DFT results

Within hybrid DFT (HSE06), tetragonal MgRh₂NiC in P4/mmm, tetragonal is found to have a bulk modulus B_0 of 216 GPa.

Within DFT-PBEsol, tetragonal Mg₂AgAlTe₄ in I4̄2m, tetragonal is found to have a bulk modulus B_0 of 42 GPa.

cubic BeO (beryllium oxide) in Fm3̄m, cubic was studied in AFQMC, where its bulk modulus B_0 equals 259 GPa. Measurements on BeO (P63mc) find a bulk modulus of 240 GPa.

Within SevenNet-0 (machine-learned potential), orthorhombic ZnPt₂In in Cmcm, orthorhombic is found to have a bulk modulus B_0 of 145 GPa.

Within PET-OMat-S (machine-learned potential), ZrRu2In in Fm-3m is found to have a bulk modulus B_0 of 170 GPa.

tetragonal MgHgZn₂Te₄ in I4̄, tetragonal was studied in PET-OMat-S (machine-learned potential), where its bulk modulus B_0 equals 37 GPa.

Within DFT-PBEsol, cubic NbRuBi in F4̄3m, cubic is found to have a bulk modulus B_0 of 167 GPa.

NiCuAl2 in P4/mmm was studied in hybrid DFT (HSE06), where its bulk modulus B_0 equals 148 GPa.